First-principles data

With r2SCANh, we obtain for Hg₃Zn₃Se₂S₂Te₂ (Cm) a Hg₃Zn₃Se₄Te₂–Hg₃Zn₃S₄Te₂ mixing energy (Cm endmembers as reference) of -6.697 meV atom⁻¹.